Simulation summary

Formula & Case & Functional & Remark & Segregation energy from an interstitial site in bulk Ir (negative if bound) [eV] \\
\hline
interfacial B at coincident Ir(111)/w-AlN(000$\bar{1}$) (N-terminated) & solute at the most open of the Ir sites, 0.77 nm² of interface per solute, matching 4:3 surface unit cells, rotated 30°, AlN at 1% and 1% strain & r2SCAN meta-GGA & not checked against measurements; an idealized interface, with no sites tried inside the AlN; the solute relaxes over 1 Å off that site & -1.25 \\